Calculated properties

1. Sr₂RuAlO₆ in Fm3̄m: DFT (PBEsol) (remark: not the ground state; doubtful: the moment doesn't fit the electron count, so bands are partly filled on this k-mesh) DOS within ~0.4 eV of EF 0.306 states/eV per atom, spin polarization ratio near the Fermi energy 2.56 %, largest single-site spin moment (m_max) 1.562 μ_B
2. BaWO₄ (barium tungstate) in P2₁/m: DD-r2SCANH calculated maximum gap around the Fermi energy 4.561 eV, calculated energy gap between occupied and unoccupied states 4.561 eV
3. IrCoGe₄ in P4/mmm: r2SCAN meta-GGA lattice parameter along the a axis 4.037 Å, c-axis lattice parameter 5.866 Å, volumetric mass density 9.409 g/cm3, mean nearest-neighbour (NN) spacing 2.455 Å, minimum interatomic distance 2.435 Å
4. Ba₅Nb₄O₁₅ in P3̄m1, Pd_Nb (3-fold site), 1 in every 4 substituted: DFT-LDA total magnetization of the cell 1 μ_B, largest single-site spin moment (m_max) 0.248 μ_B
5. Si₆GeSn₅ in Cm, neutral V_Si (site 4 of 6), pure-element reservoirs, 36-atom supercell: AM05 (remark: doubtful: it includes the strain energy of another functional's geometry) formation energy 0.68 eV
6. NaRhSe₂ in R3̄m, neutral Rh_Na, supercell size: 28 atoms: HSE06 hybrid DFT calculated maximum gap around the Fermi energy 1.181 eV, calculated energy gap between occupied and unoccupied states 1.181 eV, total magnetization of the cell 2 μ_B, largest single-site spin moment (m_max) 1.534 μ_B
7. Pd₁₄ZnAl in P4/mmm, Pt_Pd (site 1 of 5), 1 in every 28 substituted: r2SCAN meta-GGA energy of substitution 0.00 eV
8. BiTeS₂O in P4/nmm: MACE-MPA-0 (machine-learned potential) (remark: without LO-TO splitting) highest optical phonon frequency at Γ 460 cm^-1
9. MgCoF₄ in Cmmm, O_F (next to 1 Co and 2 Mg), 12.5% O doping, +1% biaxial strain in the (001) plane ({001} in the parent tetragonal cell): HISS calculated energy gap between occupied and unoccupied states 3.820 eV, total magnetization of the cell 7 μ_B
10. CdHg₂S₂Se in Cmc2₁: PET-MAD-S 1.6 (machine-learned potential) (remark: without LO-TO splitting) highest optical phonon frequency at Γ 275 cm^-1
11. LuO₂ in C2/m, (010) surface plane, 7.1 Å thick film: optB88-vdW CBM depth below vacuum 2.01 eV
12. FeCoHfSi₂ in I4̄m2, (100) surface plane, 7.5 Å thick film: HSE06 hybrid DFT calculated band-gap energy 0.00 eV
13. Au₃Cu₂In in Cmmm, (010) surface plane, 6.5 Å thick film: WC (remark: doubtful: it includes the strain energy of another functional's geometry) γ_surf 1.06 J m⁻²
14. beta-tellurium monoiodide, 2D sheet, 1-layer: r2SCAN+D3(BJ) hole conductivity effective mass (directional harmonic mean) 0.605 m₀
15. Sr2MgAu3Al4 in P-4m2, neutral Au vacancy (4-fold site), 30-atom cell, from the pure elements: r2SCAN+D3(BJ)-ATM formation energy 2.65 eV
16. La₂SnSe₅ in Pbam, (100) surface plane, 12.1 Å thick film: HSE06 hybrid DFT (remark: doubtful: it includes the strain energy of another functional's geometry) γ_surf 0.31 J m⁻²
17. Ni₂Pd₂Cu in Cmcm: r2SCAN meta-GGA (remark: doubtful: the result may have an error that comes from the set-up or the analysis) modulus of rigidity (Hill average) 43.96 GPa, modulus of elasticity (Hill average) 122.3 GPa
18. BaPtAl₂ in R3m, (112̄0) surface plane, 10.9 Å thick film: DFT (PBEsol) γ_surf 0.94 J m⁻²
19. Ga₄Al₄Te₃Se₅ in P3m1, neutral V_Se (site 3 of 5), pure-element reservoirs, 48-atom supercell: r2SCAN+D3(BJ)-ATM formation energy 4.15 eV
20. Mg₈Bi in I4/mmm, (100) surface plane, 4.9 Å thick film: r2SCAN+SOC calculated band-gap energy 0.00 eV
21. Ag5Se in P-62m, (10-10) surface, 13.1 Å film: DFT (PBEsol) (remark: doubtful) DOS within ~0.2 eV of EF 0.315 states/eV per atom
22. VCrFe2 in F-43m, W substituting for Cr, 1 in 8: DFT (PBEsol) lattice parameter along the a axis 5.659 Å, average distance from the impurity site to the 8 nearest atoms 2.503 Å, relative variation of the volume per atom 1.444 %
23. AgCl in R3m, Zn substituting for Ag (site 1 of 4), 1 in 16: DFT (PBEsol) lattice parameter along the a axis 4.131 Å, c-axis lattice parameter 40.85 Å, average distance from the impurity site to the 4 nearest atoms 2.305 Å, relative variation of the volume per atom -1.292 %
24. Ta₄Al₃ in P6/mmm, vanadium at the tantalum position (8-fold site), 1 in every 16 substituted: HSE06 hybrid DFT energy of substitution 0.01 eV